DFT results

Crystal & Space group & Case & Functional & Remark & Result \\
\hline
polar o-phase (Pca21) ZrO$_2$ (110) film with 8 layers of metal ions and vacuum on both sides & - & polar axis c, with 3 × (O replaced by NH) on each face per 37 Å² cell & r²SCAN+rVV10 & not checked against measurements & polar displacement in the middle of the film as a fraction of the bulk value, along the bulk displacement direction 80 %; magnitude of the cation off-centring relative to the anions, parallel to the surface, at the centre of the film 0.232 Å; magnitude of the cation off-centring relative to the anions, perpendicular to the surface, at the centre of the film 0.003 Å \\
gaseous Ir(CO)3 & - & - & ωB97X-D3(BJ) & - & dipole moment 0.44 D \\
reaction SiCH2CHCH2* → CH2CHCH2* + Si* on Si-terminated PtSi(011) (axes b < a < c) & - & - & rev-vdW-DF2 & not checked against measurements & reaction energy with each species adsorbed separately 0.21 eV \\
HfZrO$_4$ & P2$_1$, monoclinic & antimony substituting for hafnium (Sb$_\text{Hf}$), an ordered alloy & DD-RSH-CAM & - & nearest-neighbour distance d$_{NN}$ of Sb (neighbour: O), charge +1 1.94 Å; antimony displacement from the lattice site in the +1 charge state 0.21 Å; nearest-neighbour distance d$_{NN}$ of Sb (neighbour: O), charge -1 2.03 Å; antimony displacement from the lattice site in the -1 charge state 0.21 Å \\
C$_2$H$_4$* + O* → CH$_2$CH* + OH* on Cu(111) & - & - & rev-vdW-DF2 & - & stretched C-H bond length in the TS geometry (bond breaking) 1.46 Å; forming H-O bond distance at the TS 1.23 Å; absolute value of the transition-state imaginary frequency, frozen slab 1467 1/cm; net Bader charge on the adsorbate in the activated complex -1.00 e; ZPE correction to the forward barrier -0.16 eV \\
gas-phase reaction GaH2(nPr) → GaH + C3H8 & - & - & r²SCAN-D4//PBE0-D3(BJ) & not checked against measurements & enthalpy of activation, ΔH‡, at T = 298 K for one step 197.9 kJ/mol \\
cleavage reaction Si$_2$H$_6$(a) → 2 SiH$_3$(a) on the (CH$_3$)$_3$CN-covered Mo(110) facet (2.9 (CH$_3$)$_3$CN per square nanometre) & - & 1.75 nm² cell & harmonic transition-state theory on optB88-vdW//rev-vdW-DF2 & the same calculation in rev-vdW-DF2 missed its lab check on clean surfaces' barriers; it may split as it lands; the path may rise further; only an estimate, as no saddle converged & base-10 logarithm of the forward reaction rate constant in s⁻¹ at 200 °C 8.2; base-10 logarithm of the forward reaction rate constant in s⁻¹ at 300 °C 8.7; base-10 logarithm of the forward reaction rate constant in s⁻¹ at 400 °C 9.0 \\
amorphous InGaZnO4 & - & Zn atom (neighbours O at 1.93, 2.02, 2.02 and 2.03 Å; nearest metal In at 2.94 Å; 2.39 Å from the defect) at an O vacancy (charge +2; the missing O was bonded to 2 Ga and 1 Zn; nearest metals Ga at 2.3 Å, Zn at 2.4 Å, Ga at 2.4 Å, Ga at 3.1 Å and In at 3.5 Å) & r2SCAN meta-GGA & such values missed their lab check; a learned potential made the glass & C_Q(⁶⁷Zn) 36.5 MHz; asymmetry η$_Q$ of the quadrupole coupling tensor 0.24 \\
the reaction H2* → 2 H* on Si/Ti-terminated Ti5Si3(0001) & - & - & harmonic transition-state theory on RPBE//rev-vdW-DF2 & its magnetic state may differ from rev-vdW-DF2's; the program warned about an electronic state; the saddle is mainly another motion than the bond's breaking & log10 of the reverse rate coefficient in s⁻¹ per surface site at 300 °C, for unit coverages of the reacting species -6.5; log₁₀ of the surface reaction probability per collision from the gas phase at 300 °C -1.7 \\
Zr-substituted perovskite SrTiO$_3$ (2 Zr on Ti sites per 8 formula units) & - & one quasi-random cell, stress-free, space group Cc, pseudocubic axes a ≤ b ≤ c & r²SCAN+rVV10 & this method missed its lab check; the cell is polar, so this may be a frozen ferroelectric's response; omits the quantum motion that keeps real SrTiO3 non-polar & soft-mode wavenumber along a 50 1/cm; soft TO mode frequency for E ∥ b 50 1/cm; frequency of the soft mode polarized along c 137 1/cm; ratio of the soft-mode dielectric strength to the ionic permittivity along a 0.23; soft-mode share of the b-axis lattice permittivity 0.23; soft-mode fraction of the ionic dielectric constant along c 0.14 \\
Cu-for-Al substitution at the Σ5 (310)[001] STGB of θ-CuAl$_2$ & - & substituting on the most compressed Al site, one antisite atom per 0.91 nm² & r2SCAN meta-GGA & not checked against measurements & ΔE$_{seg}$ from a substitutional site in bulk CuAl$_2$ (negative = attractive) -0.58 eV \\
a regular C-C bond near the interface of SiO2 on the polar faces of 4H-SiC (model 4) & - & 1.1 Å into the 4H-SiC from interface 1, the Si face, (0001), of 4H-SiC against SiO2, at a site bonded to 1 C + 3 Si & TASK & one site in one model; one charge is only metastable; the same calculation in HSE06 missed its lab check & position of the 0/-1 charge transition level relative to the valence-band maximum of 4H-SiC 3.89 eV; position of the 0/-2 charge transition level relative to the valence-band maximum of 4H-SiC 3.61 eV; position of the -1/-2 charge transition level relative to the valence-band maximum of 4H-SiC 3.32 eV \\
amorphous indium gallium zinc oxide with an atomic ratio of In:Ga:Zn = 1:3:6 & - & Ga atom (neighbours O at 1.85, 1.88 and 1.92 Å; H at 1.56 Å; nearest metal Zn at 2.88 Å; 1.56 Å from the defect) at interstitial H (charge -1; as H on metal; nearest metals Ga at 1.6 Å, Zn at 2.1 Å, In at 2.7 Å, Zn at 3.2 Å and Ga at 3.3 Å) & LAK on r²SCAN geometries & such values missed their lab check; a learned potential made the glass; usually not the lowest form at this charge; includes a lasting rearrangement of the glass & ⁷¹Ga quadrupolar coupling constant C_Q -23.0 MHz; asymmetry η$_Q$ of the quadrupole coupling tensor 0.26 \\
an isolated pair of neutral P and Y atoms & - & lowest electronic state found, relative to the separate atoms & scalar-relativistic PBE0 & not checked against measurements & two-body interaction energy at 0.5 Å separation 1154.1 eV; two-body interaction energy at 0.6 Å separation 650.9 eV; two-body interaction energy at 0.7 Å separation 401.7 eV; two-body interaction energy at 0.8 Å separation 264.5 eV; two-body interaction energy at 0.9 Å separation 176.1 eV; two-body interaction energy at 1 Å separation 116.3 eV \\
solid Hf(acac)3(OiPr) & - & molecular crystal, space group Pna21, 4 formula units per primitive cell, hypothetical packing copied from the Zr analogue & rev-vdW-DF2 & - & average Hf-O bond distance 2.139 Å; closest intermolecular C···H contact 2.71 Å; closest intermolecular O···H contact 2.48 Å; shortest nonbonded H...H distance between molecules 2.29 Å; closest intermolecular Hf···C contact 4.19 Å \\
bulk solid phase of NiCl$_2$ & R-3m & etch reaction NiCl2(s) + 2 pyridine(g) → NiCl2(py)2(g) (py = pyridine) & RPBE//r²SCAN+rVV10 & only r2SCAN+rVV10 has a lab check's verdict; a structure isn't fully relaxed; another spin state is close in energy & energy of the overall reaction per atom removed -0.58 eV \\
2H-MoS2 & P63/mmc & Li on Mo's site & DD-RSH-CAM & a lower state may be missing & zero-phonon energy for hole capture at a centre of charge -2 0.88 eV; relaxation energy E$_{rel}$ (hole capture, initial charge -2) 0.04 eV; PL band maximum ħω_max for radiative capture of a VBM hole in charge state -2 0.84 eV; emission FWHM at 300 K for hole capture in charge state -2 0.11 eV \\
hydroxylated wurtzite ZnO(0001) with 5.6 bridging OH/nm² & - & reaction O-H* + Zr(NMe2)4 → O-Zr(NMe2)3* + HNMe2 (first ligand exchange), 1.08 nm² cell & r²SCAN+rVV10 & other bonds change too; the polar slab has an unscreened field & Bader charge of reacting O (TS) -1.30 e; Bader charge of reacting H (TS) 0.56 e; Bader charge of reacting Zr (TS) 2.54 e; Bader charge of reacting N (TS) -1.22 e \\
m-HfO$_2$ & - & Tc-on-Hf substitution, spin magnetic moments of 1 and 2 μB in charge states +2 and +1, respectively & r2SCAN meta-GGA & - & configuration-coordinate difference ΔQ between the q = +2 and q = +1 equilibrium geometries 2.04 amu^½ Å; maximum atomic displacement between charge states +2 and +1 0.10 Å \\
cleavage of hydrogen from surface-bound CH$_3$CH(CH$_3$)O, with CH$_3$C(CH$_3$)O and H both staying adsorbed, on C54-TiSi$_2$(111) terminated by silicon & - & - & r²SCAN+rVV10//rev-vdW-DF2 & not checked against measurements & reaction energy with each species adsorbed separately 0.51 eV \\
clean AlAs(110) & - & reaction SiH4(g) → SiH3* + H* (dissociative adsorption; SiH3 goes to the As atom and H to the Al atom) at two bonded surface atoms (bare Al and bare As), 1.36 nm² cell & HSE06-D3(BJ)//r²SCAN+rVV10 & not checked against measurements & adsorption energy E$_{ads}$ of the reactant (negative = exothermic) -0.55 eV; reaction energy ΔE$_r$ with respect to the isolated reactants -0.92 eV \\
amorphous In-Ga-Zn oxide (In:Ga:Zn = 2:1:1) & - & O atom (bonded to 2 In and 1 Zn at 1.93 to 2.21 Å), defect-free, quenched sample 3 & r2SCAN meta-GGA & such values missed their lab check; a learned potential made the glass & ¹⁷O C_Q 1.87 MHz; asymmetry η$_Q$ of the quadrupole coupling tensor 0.64 \\
Ru(0001) (clean surface) & - & reaction [CHO2]* + Hf(NMe2)4 → NMe2* + [CHO2]Hf(NMe2)3* (Hf(NMe2)4 = tetrakis(dimethylamido)hafnium) at a full inhibitor layer of HCOOH (bound by HCOOH → CHO2* + ½ H2; 7.6 per nm²), 1.57 nm² cell, gas at 10 Pa & transition-state theory on r²SCAN+rVV10 & not checked against measurements; an inhibitor lifts off the surface, over an unknown barrier; includes a rearrangement of the surface; with estimated vibrations & log10(r$_{net}$ / s⁻¹) per site at 150 °C, competing reactions neglected -21.7; log10(r$_{net}$ / s⁻¹) per site at 250 °C, competing reactions neglected -18.9; log10(r$_{net}$ / s⁻¹) per site at 350 °C, competing reactions neglected -16.9 \\
YNiGe$_2$ & Cmcm, orthorhombic & r2SCAN structure, axes a < c < b & r2SCAN meta-GGA & - & ⟨v$_F$⟩ 6.39 ×10⁵ m/s \\
wurtzite AlN & - & ruthenium substituting for aluminum (Ru$_\text{Al}$), net spin 0 μB at charge +1 and 1 μB at charge 0 & HISS & such values missed their lab check & spectral width of the emission at T = 0 K (e⁻ capture, initial q = +1) 0.59 eV; emission FWHM at 0 K for hole capture in charge state 0 0.57 eV \\
gas-phase dissociation (CH2SiCl2)2 → C2H4Cl3Si2 (SMILES Cl[Si]1C[Si](Cl)(Cl)C1) + Cl & - & parent molecule: 1,1,3,3-tetrachloro-1,3-disilacyclobutane & B2GP-PLYP-D3(BJ)//ωB97X-D3(BJ) & not checked against measurements & bond strength (BDE, 0 K) 4.70 eV \\
atomic H adsorbed on α-quartz SiO2(0001) with 9.7 geminal silanols per nm² & - & coverage 0.70 per nm² & r²SCAN+rVV10 & - & minimum non-bonding separation of adsorbate H from surface Si 3.25 Å \\
aqueous-phase Si–O bond cleavage by H2O, aided by H$_3$PO$_4$, in the SiO_xN_y model cluster Si(NH$_2$)$_2$(OH)-OSiH$_3$ & - & 3 further explicit waters, etchant at 1 mol/L, associative path & ωB97M-V/SMD//B3LYP-D4 & this method missed its lab check; probably overstates the barrier, as another protonated group would leave first & gas-phase ΔE$_{el}$ part of the activation Gibbs energy at 25 °C 45.3 kJ/mol; implicit-solvent correction to the activation free energy at 25 °C 0.4 kJ/mol; ZPE contribution to ΔG‡ at 25 °C 2.3 kJ/mol; thermal enthalpy term in the activation free energy at 25 °C -3.5 kJ/mol; entropy correction (-TΔS) to the Gibbs activation energy at 25 °C 6.7 kJ/mol \\
an isolated pair of neutral Mg and Rh atoms & - & lowest electronic state found, spin-unrestricted & scalar-relativistic r²SCAN & - & spin-squared expectation value ⟨S²⟩ at 1.1 Å 0.75; spin-squared expectation value ⟨S²⟩ at 1.2 Å 0.76; spin-squared expectation value ⟨S²⟩ at 1.3 Å 0.78; spin-squared expectation value ⟨S²⟩ at 1.4 Å 0.78; spin-squared expectation value ⟨S²⟩ at 1.5 Å 0.77; spin-squared expectation value ⟨S²⟩ at 1.6 Å 0.76 \\
aqueous 1:1 reaction between [TiO(OH)$_4$]²⁻ and neutral C$_2$H$_4$O$_3$ yielding [TiO(C$_2$H$_2$O$_3$)(OH)$_2$]²⁻ with loss of 2 H$_2$O & - & ligand, in any protonation state: glycolate & r²SCAN-D4/SMD//B3LYP-D4 with 12 explicit outer waters & not checked against measurements, and ωB97M-V/SMD's mean absolute error on binding constants is 1.8 log units & log K at 25 °C 11.1 \\
single vanadium adatom on suspended monolayer PtSe$_2$ (1T polytype) without defects & - & - & rev-vdW-DF2 on r²SCAN+rVV10 geometries & the same calculation in r2SCAN+rVV10 missed its lab check & binding energy at the most stable site, relative to the free atom (positive = bound) 4.52 eV; saddle-point energy for permeation relative to the free atom -2.80 eV \\
HfCd & P4/nmm, tetragonal & - & RPBE + Boltzmann transport with electron-phonon scattering & the same calculation in r2SCAN missed its lab check on Hall coefficients for a constant mean free path & ordinary R$_H$ at 295 K (H ∥ a, low-field limit, negative if electron-like) 5.64 ×10⁻¹⁰ m³/C; low-field ordinary Hall coefficient R$_H$ at 295 K for B ∥ c 1.40 ×10⁻¹⁰ m³/C; orientationally averaged weak-field ordinary Hall coefficient at 295 K 4.23 ×10⁻¹⁰ m³/C; μ$_{Hall}$ (295 K, e-ph scattering only, from direction-averaged quantities) 18 cm² V⁻¹ s⁻¹ \\